Calculated properties

| compound | system | theory | remark | interatomic distance across the newly formed Si–N bond in the relaxed product [Å] | interatomic distance across the newly formed H–N bond in the relaxed product [Å] |
|---|---|---|---|---|---|
| non-crystalline Si3N4 with 4.3 surface NH2 and 4.3 surface NH per square nanometer | reaction N-H* + Si(nBu)(OH)3 → N-Si(nBu)(OH)2* + H2O (Si(nBu)(OH)3 = butyltrihydroxysilane), 1.16 nm² cell | r2SCAN+rVV10 | its edge-sharing tetrahedra may be unusually reactive; one patch of a glass that a learned potential made; the slab has a lower form | 1.72 | 1.01 |